First-principles data

Within HSE06 on r2SCAN geometries, cubic SiC (3C, F-43m) with 3.12% of the carbon atoms replaced by manganese (1.5×10²¹ cm⁻³) (periodic array of neutral dopants, at the undoped r2SCAN lattice, site symmetry m, no spin-orbit coupling) (remark: not checked against measurements; another form is close in energy, and other methods may prefer it) is found to have a manganese character of the conduction band edge of 17 % and a minority-spin CBM minus majority-spin CBM of 0.015 eV.